At the PBEsol+U level, Cu$_2$NiSiO$_4$ [P2/m] shows a maximum local spin moment of 1.718 μ_B. At the r²SCAN+rVV10 level, Rb$_2$CuF$_5$ [P4/mmm] (remark: not the ground state) shows a maximum local spin moment of 1.203 μ_B. At the HSE06 level, BaIrPdO$_6$ [P312] (-2.4% biaxial strain in the (0001) plane) shows a maximum local spin moment of 1.325 μ_B, an energy relative to the unstrained structure of 12.15 meV/atom and a half-trace of the in-plane stress tensor (compression negative) of -5.457 GPa. At the HSE06 level, CsFeF$_6$ [R$\bar{3}$m] (remark: doubtful: two programs disagree under PBEsol) shows a maximum local spin moment of 2.623 μ_B. At the r²SCAN+SOC level, RuLaCa2O6 [P-1, no. 2] (remark: not the ground state) shows a maximum local spin moment of 2.109 μ_B and a maximum absolute site-resolved orbital moment m$_{orb}$ of 0.022 μ_B. At the LDA+SOC level, BaReF6 [R-3] shows a maximum local spin moment of 2.273 μ_B and a maximum absolute site-resolved orbital moment m$_{orb}$ of 0.186 μ_B. At the HSE06 level, Fr$_2$MoOI$_5$ [I4mm] (remark: not the ground state) shows a maximum local spin moment of 0.474 μ_B. According to r²SCAN+D3(BJ), CaMgVI$_6$ [P312] (+2% biaxial strain in the (0001) plane, other dimensions held) has a maximum local spin moment of 2.805 μ_B, an energy relative to the unstrained structure of 4.929 meV/atom and a half-trace of the in-plane stress tensor (compression negative) of 1.056 GPa. According to TASK, GdTaO$_4$ [P2/c] (+2% biaxial strain in the (001) plane, other dimensions held) has a maximum local spin moment of 6.754 μ_B. At the mBJ level, NaLi$_2$MoF$_6$ [R$\bar{3}$] (+1.5% uniaxial strain along [0001]) shows a maximum local spin moment of 2.741 μ_B. According to AM05+U+SOC, Rb$_2$MnCl$_4$Br$_2$ [I4/mmm] (on the lattice of K2MnCl4Br2) has a maximum local spin moment of 3.497 μ_B and a maximum absolute site-resolved orbital moment m$_{orb}$ of 0.003 μ_B. At the PBEsol+SOC level, Sc$_3$VO$_4$Br$_4$ [Fmm2] shows a maximum local spin moment of 1.811 μ_B and a maximum absolute site-resolved orbital moment m$_{orb}$ of 0.033 μ_B. According to optB86b-vdW, NbMoSeTe$_3$ [P3m1] (+3% biaxial strain in the (0001) plane) (remark: doubtful: a missing or small moment may come from starting with too little spin, or none) has a maximum local spin moment of 0.000 μ_B. At the PBEsol level, AgCr$_2$BiCl$_8$ [I422] (remark: not the ground state; doubtful: two programs disagree under PBEsol) shows a maximum local spin moment of 3.426 μ_B. At the HSE06 level, MoVTe$_4$ [P$\bar{6}$m2] shows a maximum local spin moment of 1.439 μ_B. According to HSE06, CsOsF6 [R-3] (+3% uniaxial strain along [1-100]) has a maximum local spin moment of 1.728 μ_B, an energy relative to the unstrained structure of 0.678 meV/atom and a uniaxial stress σ (positive in tension) of 0.408 GPa. At the r²SCAN+SOC level, RbRuF6 [R-3m] shows a maximum local spin moment of 2.170 μ_B and a maximum absolute site-resolved orbital moment m$_{orb}$ of 0.029 μ_B. At the BLYP level, Cs2MnCl4Br2 [I4/mmm] shows a maximum local spin moment of 2.939 μ_B. According to LAK, CdMn$_2$TiO$_6$ [R3] (on the lattice of CdMn2SnO6) has a maximum local spin moment of 4.472 μ_B. According to LAK, MnTiF6 [Fm-3m] has a maximum local spin moment of 4.614 μ_B. At the r2SCAN level, AgFeO$_2$ [I$\bar{4}$2d] shows a maximum local spin moment of 3.675 μ_B. At the HSE06 level, Ba$_2$Er$_2$O$_5$ [C2/m] shows a maximum local spin moment of 2.961 μ_B. At the HISS level, CoFBr [P21/m] (on the lattice of CoFCl) shows a maximum local spin moment of 2.690 μ_B. At the N12 level, MnCd$_3$Se$_4$ [P$\bar{4}$2m] shows a maximum local spin moment of 4.157 μ_B. At the HSE06 level, V$_2$SiO$_5$ [I4$_1$/amd] (-4.5% uniaxial strain along [001], other dimensions held) shows a maximum local spin moment of 1.877 μ_B. At the HSE06 level, Cd$_2$MnS$_3$ [P6$_3$mc] (remark: not the ground state) shows a maximum local spin moment of 4.529 μ_B. According to HSE06, CsVSSe2 [P-1] has a maximum local spin moment of 1.153 μ_B. According to LAK, Ba$_2$CrVSO$_5$ [I4mm] (on the lattice of Ba2CrNbSO5) has a maximum local spin moment of 2.871 μ_B. According to r²SCAN+D3(BJ)-ATM, VCl2 [C2/m] (+4.5% shear strain between [010] and [001]) has a maximum local spin moment of 2.565 μ_B, an energy relative to the unstrained structure of 0.933 meV/atom and a shear stress component of 0.310 GPa. At the optB88-vdW level, V$_2$SnPtS$_8$ [P3m1] shows a maximum local spin moment of 1.110 μ_B. According to r2SCAN, PdRuF$_6$ [R$\bar{3}$] has a maximum local spin moment of 1.400 μ_B. At the PBEsol+SOC level, CoPtF$_6$ [R$\bar{3}$] (-1.6% biaxial strain in the (10-10) plane) shows a maximum local spin moment of 2.644 μ_B and a maximum absolute site-resolved orbital moment m$_{orb}$ of 0.121 μ_B.